Simulation summary

- aqueous-phase H2O2 oxidation of the Si-H bond in Si(OH)3-H, multistep oxidation in 1 M etchant with 3 extra explicit solvent waters: ωB97M-V/C-PCM//B3LYP-D4 (remark: this method missed its lab check) Gibbs free energy of the reactant complex relative to the separated reactants at 25 °C 15.7 kJ mol⁻¹, Gibbs free energy of the first transition state (Si-O bond formation and H transfer) relative to the separated reactants at 25 °C 80.3 kJ mol⁻¹, ΔG(separated reactants → intermediate adduct) at 25 °C 77.3 kJ mol⁻¹, Gibbs free energy of TS2 (H–O formation, Si–H and O–O cleavage, H transfer) relative to the separated reactants at 25 °C 129.9 kJ mol⁻¹, Gibbs energy ΔG of the post-reactive complex relative to the reactants at infinite separation (25 °C) -436.7 kJ mol⁻¹